DFT results

C1 N2 Nb3 Ta3 (space group P3m1, trigonal), -2.25% biaxial strain in the (0001) plane by DFT-PBEsol -> strain along the (0001) plane normal 1.948 %
InNbC2 (space group P63mc), -3% biaxial strain in the (0001) plane by DFT-PBEsol -> strain along the (0001) plane normal 3.125 %
Cu4 Pt1 (space group R3̄m, rhombohedral), +1% biaxial strain in the (0001) plane by DFT-r2SCAN -> strain along the (0001) plane normal -0.816 %
N2 Nb1 Ta1 (space group P6̄, hexagonal), -1.6% biaxial strain in the (0001) plane by DFT-PBE -> strain along the (0001) plane normal 0.893 %
Al1 Ga1 O3 (space group R3̄, rhombohedral), +1.6% biaxial strain in the (0001) plane by DFT-PBE -> strain along the (0001) plane normal -0.909 %
Co4 Nb1 Ta1 (space group P6̄m2, hexagonal), -1% biaxial strain in the (0001) plane by DFT-PBEsol -> strain along the (0001) plane normal 0.784 %
NiAl (space group R-3m), -0.8% biaxial strain in the (0001) plane by DFT-PBE -> strain along the (0001) plane normal 0.410 %
1T-TiTe₂, -1.6% biaxial strain in the (0001) plane by r2SCAN+D3(BJ) -> strain along the (0001) plane normal 1.398 %
Al1 As1 Ga1 Sb1 (space group P3m1, trigonal), +2% biaxial strain in the (0001) plane by DFT-PBEsol -> strain along the (0001) plane normal -0.871 %
As4 I1 K1 O6 (space group P6/mmm, hexagonal), +1.5% biaxial strain in the (0001) plane by DFT-PBE -> strain along the (0001) plane normal -0.940 %
Pt4 Se4 Te6 Ti1 (space group P3m1, trigonal), +1.2% biaxial strain in the (0001) plane by rev-vdW-DF2 -> strain along the (0001) plane normal -1.566 %
Ni2In3 (space group P-3m1), -2% biaxial strain in the (0001) plane by DFT-PBE -> strain along the (0001) plane normal 1.289 %